crystal	symmetry	case	functional	remark	result
gas-phase dissociative electron attachment e⁻ + GeH2(NMe2)2 → GeH2(NMe2) + NMe2⁻	-	-	r²SCAN-D4//ωB97X-D3(BJ)	not checked against measurements	thermodynamic threshold energy at 0 K 2.24 eV
hydrogen interstitial (H_i) in low-density amorphous InGaZnO<sub>4</sub>, density 5.53 g/cc	-	168-atom supercell, sample 3	DD-PBE0 + transition-state theory with r²SCAN prefactors	a learned potential made the glass; the activation energy is too high, to judge by measurements; the highest saddle's energy is only estimated	log10 D (cm²/s) at 100 °C, q = +1 -19.8; log10 D (cm²/s) at 200 °C, q = +1 -16.1; log10 D (cm²/s) at 300 °C, q = +1 -13.8; log10 D (cm²/s) at 400 °C, q = +1 -12.1
the reaction B2* → 2 B* on Al-terminated γ-TiAl(110)	-	-	harmonic transition-state theory on RPBE//rev-vdW-DF2	the saddle has no imaginary mode on a rigid slab; the barrier may be too low, as DFT didn't follow the whole path	decadic logarithm of the forward rate coefficient in s⁻¹ at 200 °C -3.9; decadic logarithm of the forward rate coefficient in s⁻¹ at 300 °C -0.9; decadic logarithm of the forward rate coefficient in s⁻¹ at 400 °C 1.2; log10 of the reverse rate constant in s⁻¹ at 300 °C, per site at unit coverages 7.6
Ru<sub>2</sub>P	Pnma	-	r²SCAN+rVV10//rev-vdW-DF2	not checked against measurements; has imaginary modes	formation enthalpy at 298 K including harmonic vibrational contributions, with solid Ru and black phosphorus as reference states -0.448 eV atom⁻¹
Cu (111), bare	-	reaction Co(CO)3(NO) → Co(CO)3* + NO*, cell footprint 0.88 nm²	RPBE//r²SCAN+rVV10	not checked against measurements; a structure isn't fully relaxed	ΔE<sub>r</sub> for forming the adsorbed products from the non-interacting reactants 0.70 eV
amorphous 4:1:1 indium-gallium-zinc oxide	-	O atom (neighbours Ga at 1.81 Å (which has 4 O), Ga at 1.87 Å (4 O), Zn at 1.95 Å (4 O)), quenched structure 2, no defects, broadening of 1 eV, energy axis shifted so the ZnO peak matches experiment	LAK with a full core hole on r²SCAN geometries	not checked against measurements; a learned potential made the glass	O K-edge XANES peak cross-section (only peak) 1.38 Mb
hydroxylated α-Al<sub>2</sub>O<sub>3</sub>(0001) surface with 15.3 bridging OH groups per nm²	-	O atom (in C13H17HfO; bonded to C and Hf; accepting an H bond from O) of the adsorbed product of the step O-H* + Hf(MeCp)2Me(OMe) → O-Hf(MeCp)2(OMe)* + CH4, adsorbate coverage of 0.73 per nm²	r²SCAN ΔSCF on r²SCAN+rVV10 geometries	not checked against measurements; the product may have lower forms	core-level O 1s binding-energy shift (relative to O bonded to C and Hf in gaseous Hf(MeCp)2Me(OMe)) -1.13 eV; initial-state part of the O 1s shift (relative to O bonded to C and Hf in gaseous Hf(MeCp)2Me(OMe)) -0.37 eV; final-state (screening) part of the O 1s shift (relative to O bonded to C and Hf in gaseous Hf(MeCp)2Me(OMe)) -0.76 eV
Si0.5Ge0.5(100)-(2×1), with one H on each dimer atom, then modified (added HF: 1.6 per nm²)	-	recoil ejection of SiF2 from the surface, kick along the outward normal to the group SiF2 as a whole, which has 1 Si-Si and 1 Si-Ge bonds to the surface and whose Si lies 1.45 Å below the highest atom, 1.22 nm² cell at 0 K, one trajectory after a recoil of 4.909 eV	r²SCAN molecular dynamics	-	potential energy gained by the system at time 464.8 fs 3.93 eV
gaseous GeMeF	-	name: fluoro(methyl)germanium	ωB97M-V//ωB97X-D3(BJ)	-	spin degeneracy of the electronic ground state 1
Mo (110), bare	-	bis(diethylamino)silane adsorbed on a full inhibitor layer of aniline (bound by aniline → C6H6N* + ½ H2; 2.6 per nm²), less one molecule per cell,, cell footprint 1.54 nm²	transition-state theory on optB88-vdW//r²SCAN+rVV10	not checked against measurements; with estimated vibrations	Arrhenius E<sub>des</sub> for intact molecular desorption at 250 °C 2.65 eV; log10 of the first-order rate constant for molecular desorption in s⁻¹ at 150 °C -11.4; log10 of the first-order rate constant for molecular desorption in s⁻¹ at 250 °C -5.3; log10 of the first-order rate constant for molecular desorption in s⁻¹ at 350 °C -1.2
gas-phase reaction AlMe2Cl(PH3) → AlMe2Cl + PH3	-	-	CCSD(T)//PBE0-D3(BJ)	-	bond dissociation enthalpy, ΔH_298 47.0 kJ/mol
H at an interstitial site in amorphous In-Ga-Zn oxide (In:Ga:Zn = 1:1:4 at. ratio)	-	mean across samples, E<sub>F</sub> at CBM, reservoir ½H<sub>2</sub>	HISS	a learned potential made the glass; not checked against measurements	minimum formation energy among the sites for charge +1 -0.77 eV; defect formation energy at the lowest-energy site (q = -1, only the hydride counted for q = -1) 0.18 eV